{"formula": "removal of one chlorine atom from an isolated SnHCl molecule to leave SnH", "xc": "B2GP-PLYP-D3(BJ)//ωB97X-D3(BJ)", "remark": "not checked against measurements", "bond strength (BDE, 0 K) [eV]": 3.83}
{"formula": "the gas-phase dissociation CBrI3 → CI3 + Br", "xc": "PBE0-D3(BJ)//ωB97X-D3(BJ)", "remark": "not checked against measurements", "bond strength (BDE, 0 K) [eV]": 2.09}
{"formula": "gas-phase dissociation ScHEt2 → ScHEt + C2H5", "xc": "PBE0-D3(BJ)//ωB97X-D3(BJ)", "remark": "not checked against measurements", "bond strength (BDE, 0 K) [eV]": 2.76}
{"formula": "removal of one fluorine atom from an isolated CoFCl molecule to leave CoCl", "xc": "PBE0-D3(BJ)//ωB97X-D3(BJ)", "remark": "not checked against measurements", "bond strength (BDE, 0 K) [eV]": 5.02}
{"formula": "removal of one iodine atom from an isolated SeI4 molecule to leave SeI3", "xc": "PBE0-D3(BJ)//ωB97X-D3(BJ)", "remark": "not checked against measurements", "bond strength (BDE, 0 K) [eV]": 0.67}
{"formula": "gas-phase dissociation Cu(acac)(CNMe) → Cu(acac) + CNMe", "case": "CNMe: methyl isocyanide, acac: acetylacetonato", "xc": "ωB97M-V//ωB97X-D3(BJ)", "remark": "not checked against measurements", "bond strength (BDE, 0 K) [eV]": 1.66}
{"formula": "removal of one oxygen atom from an isolated TeO2F2 molecule to leave TeOF2", "xc": "B2GP-PLYP-D3(BJ)//ωB97X-D3(BJ)", "remark": "not checked against measurements", "bond strength (BDE, 0 K) [eV]": 1.76}
{"formula": "the gas-phase dissociation AlMe2(OtBu) → AlMe2 + OtBu", "xc": "ωB97M-V//ωB97X-D3(BJ)", "remark": "not checked against measurements", "bond strength (BDE, 0 K) [eV]": 5.15}
{"formula": "removal of one fluorine atom from an isolated GeF3 molecule to leave GeF2", "xc": "ωB97M-V//ωB97X-D3(BJ)", "remark": "not checked against measurements", "bond strength (BDE, 0 K) [eV]": 2.77}
{"formula": "gas-phase dissociation SnH3(OSiMe3) → SnH2(OSiMe3) + H", "xc": "B2GP-PLYP-D3(BJ)//ωB97X-D3(BJ)", "remark": "not checked against measurements", "bond strength (BDE, 0 K) [eV]": 3.07}
{"formula": "gas-phase dissociation Mo(NtBu)2(NMe2) → Mo(NtBu)(NMe2) + NtBu", "xc": "PBE0-D3(BJ)//ωB97X-D3(BJ)", "remark": "not checked against measurements", "bond strength (BDE, 0 K) [eV]": 4.63}
{"formula": "the gas-phase dissociation TeCl(OMe) → Te(OMe) + Cl", "xc": "PBE0-D3(BJ)//ωB97X-D3(BJ)", "remark": "not checked against measurements", "bond strength (BDE, 0 K) [eV]": 2.76}
{"formula": "gas-phase dissociation BH3(OMe2) → BH3 + Me2O", "xc": "PBE0-D3(BJ)//ωB97X-D3(BJ)", "remark": "not checked against measurements", "bond strength (BDE, 0 K) [eV]": 0.81}
{"formula": "vapor-phase PH2(NH2) splitting into neutral PH2 and NH2 fragments", "xc": "r²SCAN-D4//ωB97X-D3(BJ)", "remark": "not checked against measurements", "bond strength (BDE, 0 K) [eV]": 2.95}
{"formula": "the gas-phase dissociation Hdmap → (CH3)2NCH2C(CH3)OH + H", "case": "parent molecule: 1-dimethylamino-2-propanol", "xc": "PBE0-D3(BJ)//ωB97X-D3(BJ)", "remark": "not checked against measurements", "bond strength (BDE, 0 K) [eV]": 3.67}
{"formula": "gas-phase dissociation GaEt → Ga + C2H5", "xc": "CCSD(T)//ωB97X-D3(BJ)", "remark": "not checked against measurements", "bond strength (BDE, 0 K) [eV]": 2.43}
{"formula": "Ni–N2 bond cleavage in gas-phase Ni(N2)", "xc": "PBE0-D3(BJ)//ωB97X-D3(BJ)", "remark": "not checked against measurements", "bond strength (BDE, 0 K) [eV]": 0.29}
{"formula": "gas-phase dissociation MeCN → CH2CN + H", "case": "parent molecule: acetonitrile", "xc": "PBE0-D3(BJ)//ωB97X-D3(BJ)", "remark": "not checked against measurements", "bond strength (BDE, 0 K) [eV]": 3.90}
{"formula": "gas-phase dissociation BMe2(NEtMe) → BMe2 + NEtMe", "xc": "CCSD(T)//ωB97X-D3(BJ)", "remark": "not checked against measurements", "bond strength (BDE, 0 K) [eV]": 5.32}
{"formula": "Pd–O2CH bond cleavage in gas-phase Pd(O2CH)", "xc": "r²SCAN-D4//ωB97X-D3(BJ)", "remark": "not checked against measurements", "bond strength (BDE, 0 K) [eV]": 3.13}
{"formula": "the gas-phase dissociation SiHMeCl2 → SiMeCl2 + H", "xc": "r²SCAN-D4//ωB97X-D3(BJ)", "remark": "not checked against measurements", "bond strength (BDE, 0 K) [eV]": 3.71}
{"formula": "gas-phase dissociation CoCp(CNMe) → CoCp + CNMe", "case": "CNMe: methyl isocyanide", "xc": "B2GP-PLYP-D3(BJ)//ωB97X-D3(BJ)", "remark": "not checked against measurements", "bond strength (BDE, 0 K) [eV]": 2.23}
{"formula": "the gas-phase dissociation BMe2(NHMe) → BMe(NHMe) + CH3", "xc": "B2GP-PLYP-D3(BJ)//ωB97X-D3(BJ)", "remark": "not checked against measurements", "bond strength (BDE, 0 K) [eV]": 4.28}
{"formula": "gas-phase dissociation HfF3(NMe2) → HfF3 + NMe2", "xc": "B2GP-PLYP-D3(BJ)//ωB97X-D3(BJ)", "remark": "not checked against measurements", "bond strength (BDE, 0 K) [eV]": 4.19}
{"formula": "removal of one hydrogen atom from an isolated InH(OH) molecule to leave In(OH)", "xc": "CCSD(T)//ωB97X-D3(BJ)", "remark": "not checked against measurements", "bond strength (BDE, 0 K) [eV]": 0.81}
{"formula": "gas-phase dissociation 1,3,5-C6H3F3 → C6H3F2 (SMILES Fc1c[c]cc(F)c1) + F", "case": "parent molecule: 1,3,5-trifluorobenzene", "xc": "r²SCAN-D4//ωB97X-D3(BJ)", "remark": "not checked against measurements", "bond strength (BDE, 0 K) [eV]": 5.28}
{"formula": "removal of one chlorine atom from an isolated NbFCl3 molecule to leave NbFCl2", "xc": "r²SCAN-D4//ωB97X-D3(BJ)", "remark": "not checked against measurements", "bond strength (BDE, 0 K) [eV]": 4.20}
{"formula": "gas-phase dissociation Mo(O)EtCl → Mo(O)Et + Cl", "xc": "CCSD(T)//ωB97X-D3(BJ)", "remark": "not checked against measurements; some of this molecule's thresholds have a large triples correction; a ground state's spin is unsure", "bond strength (BDE, 0 K) [eV]": 4.71}
{"formula": "the gas-phase dissociation GeCl2(NH3) → GeCl(NH3) + Cl", "xc": "B2GP-PLYP-D3(BJ)//ωB97X-D3(BJ)", "remark": "not checked against measurements", "bond strength (BDE, 0 K) [eV]": 4.13}
{"formula": "removal of one fluorine atom from an isolated CFClBr2 molecule to leave CClBr2", "xc": "r²SCAN-D4//ωB97X-D3(BJ)", "remark": "not checked against measurements", "bond strength (BDE, 0 K) [eV]": 4.33}
{"formula": "vapor-phase In(SH)2 splitting into neutral In(SH) and SH fragments", "xc": "ωB97M-V//ωB97X-D3(BJ)", "remark": "not checked against measurements", "bond strength (BDE, 0 K) [eV]": 1.40}
{"formula": "the gas-phase dissociation RuHF2 → RuF2 + H", "xc": "CCSD(T)//ωB97X-D3(BJ)", "remark": "not checked against measurements", "bond strength (BDE, 0 K) [eV]": 2.31}